Computed values

At the r²SCAN level, SrZnAl (Pnma) shows a spectral width of the hyperbolic regime of 0.00 eV and a ⟨ε2^inter⟩ (800–2500 nm) of 26.